Simulation summary

Compound; Space group; System; Functional; Result
Mn3Zr; R-3m, no. 166; -; r²SCAN; "d(log moment)/d(log volume) 1.16; bulk modulus (K) 80.1 GPa"
Cu6IrZn10; P-31m, no. 162; Mössbauer signal from 193Ir nuclei; r²SCAN; Ir Mössbauer shift δ (w.r.t. Ir metal) -0.73 mm/s